Calculated properties

Crystal & Symmetry & System & Method & Result \\
\hline
Gd6NiCl10 & P-1 & - & r2SCAN+rVV10 & largest spin magnetic moment in an atom-centered sphere 7.03 μ_B \\
ScMgZnAl & Pmmm & - & DFT (r2SCAN) & avg. Bader charge (Sc) 1.34 e; avg. Bader charge (Mg) 1.48 e; avg. Bader charge (Zn) -1.38 e; avg. Bader charge (Al) -1.44 e \\
lanthanum trialuminide & P63/mmc & - & DFT (r2SCAN) & E_form -0.4 eV/atom \\
Tl3Er2SbS6 & C2/m & 121Sb Mössbauer spectrum & r2SCAN+rVV10 & Sb isomer shift δ (vs. InSb) -8.45 mm/s; Sb quadrupole coupling constant 1.16 mm/s; antimony electric field gradient (V_zz) -2.64 ×10²¹ V/m²; asymmetry parameter of the electric field gradient at Sb 0.00 \\